indium (I4/mmm), -1.2% [100] uniaxial strain by PBE+D3 (remark: doubtful: the k-mesh, or the interpolation on it, may be too coarse) => ΔE vs. the undeformed cell -0.096 meV atom⁻¹, uniaxial tensile stress (negative in compression) -0.223 GPa
RhCuAl2 (Fm-3m) by DFT-PBEsol (remark: doubtful) => bulk resistivity at room temperature 11.8 micro-ohm cm